Simulation summary

When the Mn_{Ga}–Sc_{Ga} complex in wurtzite gallium(III) nitride (P6_3mc, no. 186) (charge +1, spin 3/2, about Cs symmetry, nucleus: Ga with 4 N at 1.93 to 1.97 Å, 3.19 Å from the atom with the most spin, mean of 2 alike) is calculated with HSE06, the quadrupole coupling eQVzz/h of ⁶⁹Ga is 13.4 MHz, the field-gradient asymmetry η is 0.31, the net spin on the atom (in its Voronoi cell) is 0.013 electrons, the net s spin on the atom (in its PAW sphere) is 0.005 electrons, the net p spin on the atom (in its PAW sphere) is 0.009 electrons and the net d spin on the atom (in its PAW sphere) is 0.001 electrons.